Simulation summary

At the r²SCAN+rVV10 level, Si$_{53}$O$_{10}$H$_{37}$ glass (at.%, 1.941 g/cm3) (remark: a learned potential made the glass) shows a Young's modulus of elasticity of 55.895 GPa, a mean coordination of 3.675, a mean bond length of 2.193 Å, a formation energy E$_f$ of -0.279 eV/atom and a hydrostatic stress (compression positive) of 2.078 GPa.

According to r²SCAN+rVV10, amorphous Si92C8 at 2.266 g/cm³ (remark: a learned potential made the glass) has a Young's modulus of elasticity of 116.342 GPa, a mean bond length of 2.308 Å, a formation energy E$_f$ of 0.290 eV/atom and a hydrostatic stress (compression positive) of -2.506 GPa.